crystal & symmetry & method & result \\
\hline
Cs2BaSrAsSb & Pmm2 & r²SCAN & mass per unit volume 4.022 g/cm^3; mean NN distance 3.426 Å; average bond length from Sr to its 4 closest atoms 3.316 Å; average bond length from Ba to its 4 closest atoms 3.318 Å \\
TlIrTe$_2$ & P$\bar{3}$m1 & r²SCAN & mass per unit volume 9.713 g/cm^3; mean NN distance 2.888 Å; lattice parameter a 4.073 Å; unit cell dimension c 7.754 Å; mean distance d$_{avg}$ of the 14 nearest atoms from the Tl site 3.793 Å \\